Computed values

- H interstitial in amorphous InGaZnO4 (cooling rate 270 K/ps), 168-atom cell, configuration 7, Fermi energy at the conduction band edge, ½H2 reference: HSE06 (relaxed in HSE06) (remark: a learned potential made the glass; the activation energy is too high, to judge by measurements) E_form,min + E_mig (long-range), charge +1 0.35 eV
- clean NiAl(110) surface, surface Ni atom (bonded to 6 Al and 4 Ni, and to Hf of the adsorbate; 0.2 Å below the adsorbate-free surface's top heavy atom) beside intact adsorbed HfCl4, surface coverage 1.08 nm⁻²: RPBE ΔSCF on r2SCAN+rVV10 geometries (remark: its lab check passed, but had no case like this) Ni 2p3/2 BE (vs. E_F, one-point calibration to experiment) 853.46 eV, Ni 2p3/2 chemical shift referenced to the substrate's own Ni 2p3/2 line 0.59 eV
- amorphous In-Ga-Zn oxide (In:Ga:Zn = 1:1:2), O atom (bonded to 1 In, 1 Ga and 2 Zn; 3.41 Å from the defect) at interstitial H (charge -1; as a hydroxyl; nearest metals Zn at 2.5 Å, Zn at 2.5 Å, Zn at 2.6 Å, Ga at 2.7 Å and In at 2.8 Å): LAK on r2SCAN geometries (remark: such values missed their lab check; a learned potential made the glass; metals trap two of the electrons, and in HSE06 such forms are almost never as stable as charge +1; includes a lasting rearrangement of the glass) ¹⁷O C_Q 3.60 MHz
- an O vacancy in amorphous In-Ga-Zn oxide (In:Ga:Zn = 3:2:1), 174-atom sample no. 5: HISS + transition-state theory with r2SCAN prefactors (remark: a learned potential made the glass; not checked against measurements) log10 diffusion coefficient (cm²/s) of the defect with charge +2 at T = 100 °C -19.2, log10 diffusion coefficient (cm²/s) of the defect with charge +2 at T = 200 °C -15.5, log10 diffusion coefficient (cm²/s) of the defect with charge +2 at T = 300 °C -13.0, log10 diffusion coefficient (cm²/s) of the defect with charge +2 at T = 400 °C -11.3
- cyclo[C(CHCH)CH(O)CHCHCHCH]* → cyclo[C(CHC)CH(O)CHCHCHCH]* + H* on Ru(10-11): RPBE//rev-vdW-DF2 reaction barrier measured from the adsorbed reactant 0.45 eV
- V_O–2H complex near the interface of a-Al2O3 on a-InGaZnO4, 1.6 Å from interface 2 on the amorphous InGaZnO4 side: HISS (remark: one site in one model; includes a wider rearrangement of the stack; a lower structure may be missing; the passivant doesn't stay bonded at the defect; a nearby site is lower; a lower state of another sort isn't counted; an unsure charge correction; not checked against measurements) binding energy of 2 H relative to free atoms (positive = bound), with the Fermi level at the valence band maximum of amorphous InGaZnO4 10.98 eV, binding energy of 2 H relative to free atoms (positive = bound), with the Fermi level at midgap of amorphous InGaZnO4 7.42 eV
- clean (110) surface of tungsten, reaction [S]* + Hf(MeCp)2Me(OMe) → Me* + [S]Hf(MeCp)2(OMe)* (Hf(MeCp)2Me(OMe) = methoxo(methyl)bis(methylcyclopentadienyl)hafnium) at a full inhibitor layer of butanethiol (bound by BuSH → C4H9* + S* + ½ H2; 2.7 per nm²), 10 Pa gas pressure, 1.48 nm² cell: transition-state theory on r2SCAN+rVV10 (remark: not checked against measurements; from a constrained structure, not a true saddle; with estimated vibrations) log10 of the prefactor of the reaction from the adsorbed state in s⁻¹ at 250 °C 10.7, log10 of the first-order rate constant for reaction of the adsorbed species, in s⁻¹, at 250 °C -3.2
- amorphous multicomponent oxide with In, Ga and Zn cations in a mole ratio of 1:3:6, O atom (bonded to 1 In and 3 Zn; 3.52 Å from the defect) at an O vacancy (charge +2; the missing O was bonded to 1 In and 2 Zn; nearest metals In at 2.3 Å, Zn at 2.6 Å, Zn at 2.9 Å, Zn at 2.9 Å and Zn at 3.1 Å): LAK on r2SCAN geometries (remark: such values missed their lab check; a learned potential made the glass; the sign means little, as η is near 1) ¹⁷O C_Q -1.58 MHz
- cubic iridium (Ir) in Fm-3m, no. 225, complex formed by two interstitial nitrogen atoms, 108-site supercell, pair separation 2.71 Å, 1 common host neighbor, each N coordinated by 4 Ir: PBEsol on rescaled r2SCAN geometries (remark: not checked against measurements; the interaction reaches far, so further shells and periodic images may matter) binding energy E_b (positive values indicate an attractive interaction) -0.167 eV
- gas-phase dissociative electron attachment e⁻ + NEt3 → CH3CH2N(CH2CH2)CH2CH3⁻ + H, parent molecule: triethylamine: r2SCAN-D4//ωB97X-D3(BJ) (remark: not checked against measurements) minimum energy thermochemically required for the reaction at 0 K 3.89 eV
- the gas-phase reaction ZnHEt → Zn + C2H6: CCSD(T)//PBE0-D3(BJ) (remark: not checked against measurements) ΔH_rxn at 298 K -36.2 kJ mol⁻¹
- pristine molybdenum (110) substrate, Cl atom (bonded to 3 Mo of the surface; one of 4 alike) of reacted SnCl4 (split into Sn (on Mo) and 4 × Cl (on Mo)), surface coverage 0.89 nm⁻²: RPBE ΔSCF on r2SCAN+rVV10 geometries (remark: not checked against measurements; other products may be lower) Cl 2p3/2 CLS vs. Sn-bonded Cl in gas-phase SnCl4 (WF of the adsorbate-free surface added) -2.33 eV
- gas-phase electron-impact dissociative ionization CH3CCl3 + e⁻ → Cl⁺ + CH3CCl2 + 2e⁻, parent molecule: 1,1,1-trichloroethane: B2GP-PLYP-D3(BJ)//ωB97X-D3(BJ) (remark: this method's mean absolute error is over its lab check's limit) minimum energy thermochemically required for the reaction at 0 K 15.92 eV
- Pt adsorbed on free-standing single-layer InSe: dielectric-dependent range-separated hybrid r2SCAN q at E_F = E_VBM + E_g/2 0.00 e, most positive stable charge state 1 e, minimum stable defect charge q_min -1 e
- a free-standing (111) film of 2 cation layers cut from polar orthorhombic (Pca21) Hf0.5Zr0.5O2, polar axis c, Hf and Zr in alternate planes, with 1 × (F⁻ added on the positive face and O replaced by F on the negative face) per 45 Å² cell: LDA on r2SCAN+rVV10 geometries (remark: not checked against measurements) E_surf (mean of both faces, relative to the crystal and free HF and H2O at 0 K) 1.0 J/m2, E_form referenced to monoclinic P21/c bulk and free molecular HF and H2O at 0 K 733.9 meV per cation, energy of the parent bulk crystal relative to the bulk monoclinic (P21/c) phase 43.3 meV per cation, reaction energy ΔE_r of the bare film with HF, releasing H2O, per pair of charges placed on the faces (negative if exothermic) -2.829 eV, vacuum level step across the film (positive-polarization side minus negative-polarization side) 0.47 eV
- hydroxylated α-cristobalite SiO2(101) with 4.9 single silanols per nm², reaction O-HfCl2(OH)* + H2O → O-HfCl(OH)2* + HCl (co-reactant's ligand exchange; following O-H* + HfCl4 → O-HfCl3* + HCl and then O-HfCl3* + H2O → O-HfCl2(OH)* + HCl; the grafted Hf is bonded to one O and one OH of the surface), 1.63 nm² simulation cell: HSE06-D3(BJ)//r2SCAN+rVV10 (remark: not checked against measurements) E_ads before reaction (negative = bound) -0.84 eV, overall reaction energy, from separated reactants to separated products 0.36 eV, reaction energy from separated reactants to adsorbed products, before desorption 0.02 eV, desorption energy of the volatile product 0.34 eV
- amorphous multicomponent oxide with In, Ga and Zn cations in a mole ratio of 5:1:6, Zn atom (bonded to 4 O at 1.97 to 2.06 Å), defect-free, melt-quenched sample 1: DFT (r2SCAN) (remark: such values missed their lab check; a learned potential made the glass) ⁶⁷Zn NQCC (C_Q) 32.3 MHz, asymmetry parameter η of the electric field gradient tensor 0.43
- clean p(2×2)-reconstructed Si0.5Ge0.5(100) surface with asymmetric dimers, reaction Ge2H6 → GeH3* + GeH3*, 1.22 nm² periodic slab model: r2SCAN+rVV10 (remark: not checked against measurements; one random arrangement of the alloy) ΔE_r for forming the adsorbed products from the non-interacting reactants -2.19 eV
- 3C-silicon carbide, Te dopant on a C site, q = +1, 1 unpaired spin, defect density 1e20 cm⁻³, without phonon-carrier scattering: HSE06 (partly with r2SCAN force constants) + T-matrix and Boltzmann transport (remark: the same calculation in r2SCAN missed its lab check on dopants that give free carriers; leaves out scattering by the defect's spin or reorientation; may not be converged in the phonon mesh) lattice thermal conductivity at 300 K with defect scattering from the mass difference only 193 W/m·K
- CO adsorbed on fluorinated β-Ga2O3(010), with 2.9 terminal F and 8.7 bridging F per nm², coverage 0.73 per nm², intact: r2SCAN+rVV10 (remark: not checked against measurements; the surface is metastable, as it has a lower form) adsorption energy, defined as E(adsorbate/surface) − E(surface) − E(free adsorbate) -0.84 eV
- bixbyite In2O3 in Ia-3, Si on In's site next to interstitial O, charge -1, on the In site with 6 O at 2.13 to 2.23 Å: DFT (r2SCAN) Q_O (Bader, single atom at r = 3.1 Å from the defect centre) -1.28 e, Q_O (Bader, single atom at r = 3.2 Å from the defect centre) -1.28 e, O Bader charge averaged over 2 atoms located 3.5 Å from the center of the defect -1.28 e, Q_In (Bader, single atom at r = 3.5 Å from the defect centre) 1.94 e, Q_O (Bader, single atom at r = 3.8 Å from the defect centre) -1.27 e, Q_O (Bader, single atom at r = 4.0 Å from the defect centre) -1.25 e
- reaction CH2NH* → CH2* + NH* on Si-terminated IrSi(011) (axes b < a < c): rev-vdW-DF2 C-N bond length in the transition state (breaking bond) 2.52 Å, imaginary frequency of the transition state (magnitude, rigid slab) 325 cm-1, total net Bader charge of the adsorbed species in the TS geometry -1.56 e, ZPE correction to E_a,fwd -0.14 eV
- O-vacancy defect near the interface between Al2O3 and Si(001), 4.3 Å into the amorphous Al2O3 from interface 1, the upper (001) face of Si against Al2O3, at a site bonded to 3 Al, Fermi level at the VBM of Si, against O2 molecules: DFT (r2SCAN) (remark: one site in one model; includes a wider rearrangement of the stack; an unsure charge correction; not checked against measurements) defect formation energy E_f for q = +1 5.92 eV
- insertion IrCl(CO)3(g) + SiCl2(g) → Ir(SiCl3)(CO)3(g): collision theory for hard spheres 5 Å across (remark: not checked against measurements; no saddle was found, and the real rate may be far lower; may be far slower at low pressure) upper-bound log₁₀[k_∞(100 °C)/(cm³ molec⁻¹ s⁻¹)] -9.6, upper-bound log₁₀[k_∞(200 °C)/(cm³ molec⁻¹ s⁻¹)] -9.5, upper-bound log₁₀[k_∞(300 °C)/(cm³ molec⁻¹ s⁻¹)] -9.5, upper-bound log₁₀[k_∞(400 °C)/(cm³ molec⁻¹ s⁻¹)] -9.5
- dissociation of adsorbed CHCHCHCHCH into CHCHCCHCH* and H* on Si-terminated NiSi2(111): rev-vdW-DF2 (remark: not checked against measurements) reaction energy for separately adsorbed reactants and products -0.17 eV
- amorphous In-Ga-O with In:Ga = 1:2, H atom (of a hydroxyl; nearest O at 0.979 and 1.76 Å; its O has In at 2.10 Å (which has 5 O), In at 2.15 Å (6 O)) at interstitial H (charge -1; as a hydroxyl; nearest metals Ga at 2.5 Å, In at 2.6 Å, Ga at 2.7 Å, In at 2.7 Å and In at 3.5 Å): DFT (r2SCAN) (remark: such values missed their lab check, which had only other elements; a learned potential made the glass; metals trap two of the electrons, and in HSE06 such forms are almost never as stable as charge +1; includes a lasting rearrangement of the glass) electric quadrupole coupling constant C_Q of the ²H nucleus 0.242 MHz, asymmetry parameter η of the electric field gradient tensor 0.10
- Si2N2O in Cmc21, vacancy of O next to interstitial H, charge -2, C1 symmetry: DFT (r2SCAN) length of the defect's H-Si bond 1.558 Å, total spin magnetic moment 1 μ_B
- pair of neutral Ba and Ir atoms in vacuum, lowest-energy spin-unrestricted solution found: scalar-relativistic r2SCAN difference between the numbers of majority- and minority-spin electrons at 1 Å 1, difference between the numbers of majority- and minority-spin electrons at 1.1 Å 1, difference between the numbers of majority- and minority-spin electrons at 1.2 Å 1, difference between the numbers of majority- and minority-spin electrons at 1.3 Å 1, difference between the numbers of majority- and minority-spin electrons at 1.4 Å 1, difference between the numbers of majority- and minority-spin electrons at 1.5 Å 1
- rock salt AlN with Gd on 8.33% of the cation sites, stress-free, one quasi-random Al44Gd4N48 cell: r2SCAN+rVV10 (remark: this method missed its lab check) energy above the wurtzite phase 379.3 meV per formula unit
- gas-phase reaction Ti(NEt2)4 + HF → TiF(NEt2)3 + HNEt2: transition-state theory on ωB97M(2)//PBE0-D3(BJ) (remark: not checked against measurements; the reactants first form a complex; the barrier from the reactants' complex may be much higher) base-10 logarithm of the per-molecule reaction rate in s⁻¹ at 200 °C and p(co-reactant) = 100 Pa 6.0, base-10 logarithm of the per-molecule reaction rate in s⁻¹ at 300 °C and p(co-reactant) = 100 Pa 5.2, base-10 logarithm of the per-molecule reaction rate in s⁻¹ at 400 °C and p(co-reactant) = 100 Pa 4.7
- Si2N2O-on-silicon system with (001) substrate orientation, N atom (bonded to 3 Si at 1.73 to 1.78 Å; 0.4 Å into the Si from the interface) in a stack: hybrid DFT (HSE06) (remark: one small model of the interface) ground-state IAO charge of N -1.08 e
- amorphous TiO2 surface with an OH density of 4.1 nm⁻², MoO2Cl2 adsorbed on a full inhibitor layer of butylphosphonic acid (bound by BuPO3H2 + OH* → PC4H10O3* + H2O; 3.4 per nm²), less one molecule per cell,, 1.46 nm² periodic slab model: transition-state theory on HSE06-D3(BJ)//r2SCAN+rVV10 (remark: not checked against measurements; one patch of a glass that a learned potential made; the reference layer relaxed to a lower form; with estimated vibrations) Arrhenius activation energy E_a,des for desorption of the intact molecule, T = 400 °C 0.92 eV, log10 of the first-order rate constant for molecular desorption in s⁻¹ at 250 °C 9.0, log10 of the first-order rate constant for molecular desorption in s⁻¹ at 400 °C 11.0, log10 of the first-order rate constant for molecular desorption in s⁻¹ at 550 °C 12.2